Calculations on Cd<sub>5</sub>HgSe<sub>4</sub>Te<sub>2</sub> [P3m1] (+3% uniaxial strain along [11-20]) with GGA-PBEsol (remark: without LO-TO splitting) yield a highest-frequency Γ mode without LO–TO splitting of 189 cm-1.